CH3NH2 adsorbed on the Si-terminated Mo3Si(110) surface by detailed balance with unit sticking on r2SCAN+rVV10//rev-vdW-DF2 (remark: the same calculation in rev-vdW-DF2 missed its lab check on binding energies) => log10 of the rate constant for desorption in s⁻¹ at 200 °C 3.5, log10 of the rate constant for desorption in s⁻¹ at 300 °C 5.8, log10 of the rate constant for desorption in s⁻¹ at 400 °C 7.4
interstitial H near the interface of HfO2/SiO2 on Si0.75Ge0.25(001) strained to Si, 0.5 Å into the Si0.75Ge0.25 from interface 4, the lower (001) face of Si0.75Ge0.25 against SiO2, bonded to 1 Si at charge +1, bonded to 1 Si at charge -1, Fermi level at the VBM of Si0.75Ge0.25, against H2 molecules by HISS (remark: one site in one model; not checked against measurements) => E^f (q = +1) 0.44 eV, E^f (q = 0) 1.26 eV, E^f (q = -1) 1.74 eV
polar orthorhombic (Pca21) ZrO2 with Lu on 6.25% of the cation sites and Ta on 6.25% of the cation sites, stress-free, one quasi-random Zr28Lu2Ta2O64 cell, uniform polarization reversal through the tetragonal structure by PBEsol (remark: not checked against measurements; probably an upper bound) => activation barrier for ferroelectric switching 41.2 meV per formula unit
gaseous HfCl3(OCH2CF3)⁻, doublet, anion of: trichloro(2,2,2-trifluoroethoxo)hafnium by ωB97X-D3(BJ) => E_ZPE 1.363 eV